ωB97M-V/SMD//B3LYP-D4 gives the aqueous cleavage of the In-Sb bond of In(OH)2(H2O)-SbH2 (a cluster model of InSb) by acid hydrolysis with H3O⁺ (3 further explicit waters, etchant at 1 mol/L, hydrolysis) (remark: this method missed its lab check; includes the metal's uptake of water; the metal may hold too few waters) an electronic energy of the reactant complex relative to the isolated reactants of -122.1 kJ mol⁻¹, an electronic energy of the first transition state relative to the separated reactants (3 H transfers) of 22.4 kJ/mol, an electronic energy of the intermediate relative to the separated reactants (with the bond whole and no new group other than water on the metal) of -28.7 kJ/mol, an Eel(TS2, In–Sb cleavage) − Eel(separated reactants) of -7.2 kJ mol⁻¹ and an E_elec(PC) rel. to isolated reactants of -37.1 kJ mol⁻¹.
ωB97M-V/SMD//B3LYP-D4 predicts that Si–Ge bond cleavage in SiH(SiH3)2-GeH3 (a cluster model of SiGe) by HF2⁻ in aqueous solution (microsolvated by 3 extra waters, 1 mol/L etchant, associative route) (remark: this method missed its lab check) has an electronic energy of the reactant complex relative to the isolated reactants of -21.9 kJ mol⁻¹, an electronic energy change from the separated reactants to the first transition state (forming the Si-F bond) of 4.1 kJ mol⁻¹, an electronic energy of the adduct intermediate relative to the separated reactants of 2.5 kJ mol⁻¹, a ΔEel(TS2, Si–Ge cleavage + 2 H transfers) vs. separated reactants of 65.7 kJ mol⁻¹ and an E_elec(PC) rel. to isolated reactants of -87.2 kJ mol⁻¹.
ωB97M-V/SMD//B3LYP-D4 predicts that the cleavage of the Zr-O bond in Zr(OH)3-OSi(OH)3 (a model cluster for Zr silicate) by aqueous H3PO4 (3 additional explicit water molecules, 1 M etchant, pathway in which the metal first binds the incoming group) (remark: this method missed its lab check; includes the metal's uptake of water; the metal may hold too few waters; forms with a further bridge, which can be much lower, were left out) has an electronic energy of the reactant complex relative to the isolated reactants of -155.5 kJ mol⁻¹, an electronic energy change from the separated reactants to the first transition state (forming the Zr-O bond) of -118.1 kJ mol⁻¹, a ΔE_elec(separated reactants → IM1, bond unbroken, new metal-bound group other than H2O) of -174.0 kJ mol⁻¹, an electronic energy of TS2 (2 H transfers) relative to the separated reactants of -128.4 kJ mol⁻¹, a ΔEel of INT2 vs. separated reactants (scissile bond intact, new non-aqua ligand on the metal) of -134.6 kJ mol⁻¹ and a TS3 electronic energy (Zr-O bond breaks, vs. free reactants) of -123.5 kJ mol⁻¹.
ωB97M-V/SMD//B3LYP-D4 gives the breaking of the Si-N bond by F⁻(aq) in silicon nitride modeled as the cluster Si(NH2)3-NHSi(NH2)3 (microsolvated by 3 extra waters, 1 mol/L etchant, associative route) (remark: this method missed its lab check) an electronic energy of the reactant complex relative to the isolated reactants of -53.2 kJ mol⁻¹, an electronic energy change from the separated reactants to the first transition state (forming the Si-F bond) of -19.9 kJ mol⁻¹, an electronic energy change from the separated reactants to the first intermediate (adduct) of -44.3 kJ mol⁻¹, an electronic energy of the second transition state (hydrogen transfer) with respect to the isolated reactants of -2.5 kJ mol⁻¹, an E_elec rel. to isolated reactants (2nd intermediate, adduct) of -20.4 kJ mol⁻¹ and a TS3 electronic energy (Si-N bond breaks, vs. free reactants) of -3.6 kJ mol⁻¹.